Computed values

Within r2SCAN+rVV10, CaCr₂In₄ intermetallic (space group I4/mmm, No. 139) (remark: not the ground state) is found to have a V/N of 22.0 Å³/atom.
the cesium lead mercury chloride Cs₂PbHgCl₆ (space group Fm3̄m, No. 225) was studied in HSE06 hybrid DFT, where its V/N equals 33.5 Å³/atom.
Fe₇Ga intermetallic (space group I4/mmm, No. 139) was studied in DFT (PBEsol), where its V/N equals 11.2 Å³/atom.
Within DFT (PBEsol), the barium copper silicide BaCu₂Si (space group Pmmn, No. 59) is found to have a V/N of 20.6 Å³/atom.